According to PBEsol on HSE06 geometries, the Si_C–S_C pair in carbon (Fd3̄m) (charge -1, spin 1/2, about Cs symmetry, nucleus: C with 3 C at 1.50 Å and 1 S at 1.97 Å, with the most spin) has an isotropic ¹³C hyperfine coupling a of 156 MHz, an axial ¹³C hyperfine coupling b (A∥ = a + 2b) of 32.3 MHz and a net spin on the atom (in its Voronoi cell) of 0.278 electrons.
At the HSE06 hybrid DFT level, the C_Si–C_Si pair in 3C-carborundum (F4̄3m) (3C polytype, charge +1, spin 1/2, about Cs symmetry, nucleus: C with 4 C at 1.57 to 1.67 Å, part of the defect, 1.57 Å from the atom with the most spin) shows an isotropic ¹³C hyperfine coupling a of -24.7 MHz, an axial ¹³C hyperfine coupling b (A∥ = a + 2b) of 0.68 MHz, a net spin on the atom (in its Voronoi cell) of -0.009 electrons, a net s spin on the atom (in its PAW sphere) of -0.004 electrons and a net p spin on the atom (in its PAW sphere) of -0.015 electrons.